Compound, Space group, System, Functional, Theoretical E_gap [eV]
Sr-Pt-Zn compound SrPtZn, "Pnma, No. 62", "(010) surface, 8.9 Å film", HSE03+SOC, 0.00